Computed values

| Formula | System | Theory | Remark | C_Q(⁶⁷Zn) [MHz] | η (EFG) |
|---|---|---|---|---|---|
| amorphous InGaZnO4 (cooled at 270 K/ps) | Zn atom (bonded to 4 O at 1.94 to 2.08 Å), defect-free, quenched sample 3 | r²SCAN | such values missed their lab check; a learned potential made the glass | 15.8 | 0.45 |